DFT results

the isolated neutral Li–Sr diatomic system (different orbitals for different spins, lowest state found) was studied in scalar-relativistic r2SCAN, where its net number of unpaired spins at a separation of 0.1 Å equals 3, its net number of unpaired spins at a separation of 0.125 Å equals 3, its net number of unpaired spins at a separation of 0.15 Å equals 3, its net number of unpaired spins at a separation of 0.2 Å equals 3, its net number of unpaired spins at a separation of 0.25 Å equals 3 and its net number of unpaired spins at a separation of 0.3 Å equals 3.

the gas-phase dissociative electron attachment e⁻ + B(iPr)Cl2 → B(iPr)Cl + Cl⁻ was studied in ωB97M-V//ωB97X-D3(BJ) (remark: not checked against measurements), where its thermochemical threshold at 0 K equals 1.72 eV.

substitutional Ag at a top-layer Al site of the Al-terminated RuAl(100) surface was studied in rev-vdW-DF2 (remark: this method missed its lab check on pure metals), where its formation energy of substitutional Ag on the Al site (referenced to the elemental solids) equals 1.34 eV and its segregation energy relative to the equivalent site 5.8 Å below the surface (negative if this site is favored) equals -2.03 eV.

wurtzite AlN with Yb on 8.33% of the cation sites (stress-free, one quasi-random Al44Yb4N48 cell) was studied in HSE, where its longitudinal wave velocity along the c axis at constant electric displacement equals 9.40 km s⁻¹.

Tetrakis(dimethylamido)hafnium adsorbed on a full inhibitor layer of butylphosphonic acid (bound by BuPO3H2 + H* → PC4H10O3* + H2; 5.1 per nm²), less one molecule per cell, on H-capped silicon (100)-(2×1) surface, one H on each atom of the dimers (1.18 nm² slab cell, gas phase at 10 Pa) was studied in transition-state theory on r2SCAN+rVV10 (remark: not checked against measurements; with estimated vibrations), where its log10 θeq of the intact molecule at 250 °C, neglecting reactions equals -9.6.

Ca incorporated on the Si sublattice (Ca_Si) in 3C-SiC (F-43m) was studied in r2SCAN with HSE06 band edges (remark: a charge may not be stable), where its (2−/−) level relative to the valence band maximum equals 1.95 eV and its (2−/−) level's depth below the conduction band minimum equals 0.28 eV.

The reaction GeH4(g) + H* → GeH3* + H2(g) (exchange with a surface group; the molecule's Ge atom gives one of its own H atoms to the leaving group, and takes the surface's) at a surface Ge atom next to Si on H-covered Si(001)-2×1 (2.36 nm² cell) was studied in ωB97M-V//r2SCAN+rVV10 (remark: not checked against measurements), where its Ea from the adsorbed state equals 2.26 eV, its apparent barrier referenced to separated reactants equals 2.00 eV, its backward barrier from the adsorbed products equals 2.42 eV and its overall energy barrier including desorption (largest rise from any state to a later one) equals 2.26 eV.

Within ωB97M-V/SMD//B3LYP-D4, SiF₃-H oxidation at the Si-H bond (oxidant: H₂O₂, solvent: water) (stepwise oxidative pathway, 1 M etchant, 3 added explicit waters) (remark: this method missed its lab check) is found to have a free energy of the pre-reaction complex with respect to the isolated reactants at 25 °C of 29.3 kJ mol⁻¹, a ΔG of the adduct intermediate with respect to the separate reactants at 25 °C of 28.2 kJ mol⁻¹, a free energy of the second transition state (H–O bond forming, Si–H and O–O bonds breaking, hydrogen transfer) with respect to the isolated reactants at 25 °C of 77.4 kJ mol⁻¹ and a G(product complex) − G(separated reactants) at 25 °C of -431.3 kJ mol⁻¹.

Within B3LYP-D4/C-PCM, the H₃O⁺-promoted hydrolysis of the Si–N bond of the Si3N4 model cluster Si(NH₂)₂F-NH₂ in water (microsolvated by 3 extra waters, 1 mol/L etchant, associative route) (remark: this method missed its lab check; ωB97M-V's Si-N barriers are far below those from measured etch rates) is found to have a Gibbs free energy at 25 °C of the upper point relative to the lower point (points taken from the ωB97M-V barrier) of 45.7 kJ mol⁻¹.

An O atom (bonded to 1 W at 1.98 Å and 3 Hf at 2.16 to 2.55 Å; 2.2 Å into the amorphous HfO2 from the electrode's outer plane) in a stack of metal-insulator-metal structure with W(110) electrodes and an amorphous HfO₂ dielectric was studied in r²SCAN (remark: one small model of the interface; the stack has a lower, rebuilt form), where its Bader charge on O in the ground state equals -1.29 e and its number of extra electrons on the core-ionised atom in bands within approximately 1 eV of the Fermi level equals -0.02.

Within r2SCAN+rVV10//rev-vdW-DF2, AlHI₂ on the (110) surface of molybdenum (remark: the same calculation in rev-vdW-DF2 missed its lab check; a bond is so stretched that an adsorbate may be little more than its pieces; some starts fell apart, so it may be short-lived) is found to have a ΔE_ads (negative for stable adsorption) of -4.58 eV and a formation energy (reference species: Al(s), HI(g), H₂(g)) of -6.04 eV.

a Si dangling bond back-bonded to three Si atoms near the Al₂O₃/Si(001) interface (0.9 Å into the Si from interface 1, the upper (001) face of Si against Al2O3, total charge +1, reaction: Si-H + H in a bond of the channel → bare Si + H2) was studied in r²SCAN (remark: one path at one site in one model; an end point may not be fully relaxed; the path dips below its end; the same calculation in HSE06 missed its lab check), where its relative energy of the final state (zero = isolated neutral dangling bond + H₂ gas + hole at EV of Si) equals 0.50 eV.